PBE0-D3(BJ)//ωB97X-D3(BJ) gives the gas-phase dissociative ionization e⁻ + RuCpEt → RuCp + C2H5⁺ + 2 e⁻ (remark: not checked against measurements) a thermodynamic threshold energy at 0 K of 11.20 eV.
PBE0-D3(BJ)//ωB97X-D3(BJ) predicts that the gas-phase dissociative electron attachment e⁻ + BMeF2 → BF2 + CH3⁻ (remark: not checked against measurements) has a thermodynamic threshold energy at 0 K of 4.64 eV.
r2SCAN-D4//ωB97X-D3(BJ) gives the gas-phase electron-impact dissociative ionization Fe(C2H4)(CO)3 + e⁻ → C2H4⁺ + Fe(CO)3 + 2e⁻ (remark: not checked against measurements; a ground state's spin is unsure) a thermodynamic threshold energy at 0 K of 11.48 eV.
ωB97M-V//ωB97X-D3(BJ) predicts that the dissociative attachment process e + RhOI2 → I + RhOI⁻ in the gas phase (remark: not checked against measurements; unsure, as CCSD(T) disagrees) has a thermodynamic threshold energy at 0 K of -1.45 eV.
PBE0-D3(BJ)//ωB97X-D3(BJ) gives the gas-phase ion-pair formation e⁻ + Si(NMe2)2(OiPr) → Si(NMe2)2⁺ + OiPr⁻ + e⁻ (remark: not checked against measurements) a thermodynamic threshold energy at 0 K of 8.67 eV.
PBE0-D3(BJ)//ωB97X-D3(BJ) gives ion-pair dissociation of gaseous Si(OSiH3) into Si⁺ and SiH3O⁻ by electron impact (remark: not checked against measurements) a thermodynamic threshold energy at 0 K of 10.20 eV.
B2GP-PLYP-D3(BJ)//ωB97X-D3(BJ) gives dissociative ionization of gas-phase ScHCl2 by electron impact to give ScHCl⁺ + Cl + 2e⁻ (remark: not checked against measurements) a thermodynamic threshold energy at 0 K of 12.20 eV.
PBE0-D3(BJ)//ωB97X-D3(BJ) gives the gas-phase electron-impact dissociative ionization MgCl(NH2) + e⁻ → NH2⁺ + MgCl + 2e⁻ (remark: not checked against measurements) a thermodynamic threshold energy at 0 K of 14.43 eV.
B2GP-PLYP-D3(BJ)//ωB97X-D3(BJ) predicts that the gas-phase ion-pair formation e⁻ + Mg(OH)(OEt) → Mg(OH)⁻ + OEt⁺ (rearranged) + e⁻ (remark: not checked against measurements) has a thermodynamic threshold energy at 0 K of 9.27 eV.
B2GP-PLYP-D3(BJ)//ωB97X-D3(BJ) gives the gas-phase DEA reaction SiFCl2I + e⁻ → SiFClI + Cl⁻ (remark: not checked against measurements) a thermodynamic threshold energy at 0 K of 1.07 eV.
ωB97M-V//ωB97X-D3(BJ) gives the gas-phase dissociative electron attachment e⁻ + SeHMe → SeMe + H⁻ (remark: not checked against measurements) a thermodynamic threshold energy at 0 K of 2.36 eV.
ωB97M-V//ωB97X-D3(BJ) predicts that the gas-phase ion-pair formation e⁻ + Si(OMe)3(StBu) → Si(OMe)2(StBu)⁺ + OCH3⁻ + e⁻ (remark: not checked against measurements) has a thermodynamic threshold energy at 0 K of 9.40 eV.